Simulation summary

- tetragonal LaInSn6 (P4/mmm, #123): r²SCAN formation energy -0.2 eV per atom
- FrRb(O2)2 (C2/m): r²SCAN formation energy -0.9 eV per atom
- monoclinic PuVO3 (P21/c, #14): r²SCAN+U formation energy -3.1 eV per atom
- orthorhombic SrGeBi (Cmcm, #63): r²SCAN+rVV10 formation energy -0.5 eV per atom
- tetragonal Y2CoNiB2N2 (P-4m2, #115): r²SCAN formation energy -1.2 eV per atom
- SrAgIn (Imm2): r²SCAN formation energy -0.5 eV per atom
- monoclinic PdAg4 (C2/m, #12): r²SCAN formation energy 0.0 eV per atom
- monoclinic Pb2MgO2Cl2 (C2/m, #12): r²SCAN+rVV10 formation energy -1.8 eV per atom